Computed values

CHCHCH* + O* -> CHCHC* + OH* on Rh (100) / rev-vdW-DF2 (remark: this method missed its lab check) / transition-state energy relative to the separately adsorbed reactants 0.80 eV
the reaction AlCl2* + NiCl2* → AlCl3* + NiCl* on Al-terminated Ni2Al3(10-11) / optB88-vdW//rev-vdW-DF2 (remark: the same calculation in rev-vdW-DF2 missed its lab check; the path may rise further; only an estimate, as no saddle converged) / transition-state energy relative to the separately adsorbed reactants 0.50 eV
reaction Ir(hfac)(CO)2* + O* → Ir(CO)2* + CF3C(O)2CHC(CF3)O* on Ir(100), hfac: hexafluoroacetylacetonate / rev-vdW-DF2 (remark: this method missed its lab check; only an estimate, as no saddle converged) / transition-state energy relative to the separately adsorbed reactants 1.57 eV
reaction Ru(cymene)(chd)* + O* → Ru(cyclo[C(C(CH3)2)CHCHC(CH3)CHCH])(chd)* + OH* on Ru(0001) precovered with 5.0 O per nm², 1.59 nm² cell, chd: 1,3-cyclohexadiene, cymene: p-cymene / RPBE//rev-vdW-DF2 / transition-state energy relative to the separately adsorbed reactants 2.52 eV
elementary step MoBr₂* + H* → MoBr* + HBr* on hexagonal MoSi₂(10-11) with Si termination / r2SCAN+rVV10//rev-vdW-DF2 (remark: the same calculation in rev-vdW-DF2 missed its lab check) / transition-state energy relative to the separately adsorbed reactants 1.51 eV
reaction H₂* + I* → HI* + H* on Hf/N-terminated HfN(100) / r2SCAN+rVV10//rev-vdW-DF2 (remark: the same calculation in rev-vdW-DF2 missed its lab check; freeing the products takes more than this barrier; the path's real top is probably higher; only an estimate, as no saddle converged; a reactant or product has no intact minimum) / transition-state energy relative to the separately adsorbed reactants 2.11 eV
Si₃H₈* + Cl* → SiH₃SiH₂SiH₂* + HCl* reaction on Ni/Si-terminated NiSi(111) predosed to 6.9 Cl per nm², surface cell area 1.16 nm² / r2SCAN+rVV10//rev-vdW-DF2 (remark: the same calculation in rev-vdW-DF2 missed its lab check on clean surfaces' barriers; an adsorbed state may be short-lived; the layer rearranges into a higher form than its reference, and a lower one may exist; the surface itself rearranges) / transition-state energy relative to the separately adsorbed reactants 1.11 eV
reaction MoO₂Br₂* + B* → MoO₂Br* + BBr* on Mo(321) precovered with 16.2 B per nm², surface cell area 1.11 nm² / r2SCAN+rVV10//rev-vdW-DF2 (remark: the same calculation in rev-vdW-DF2 missed its lab check on clean surfaces' barriers; it may split as it lands; the search may have missed a lower arrangement of the layer) / transition-state energy relative to the separately adsorbed reactants 1.17 eV